crystal	space group	system	functional	lattice constant a [Å]	lattice constant c [Å]	density [g/cm³]	mean distance to the nearest neighbour [Å]	shortest distance from Mg to its first shell of neighbours [Å]	longest distance from Mg to its first shell of neighbours [Å]
Be3MgSeTe3	#160	-0.8% uniaxial strain parallel to [0001]	HSE06	4.020	40.05	4.561	2.398	2.662	2.770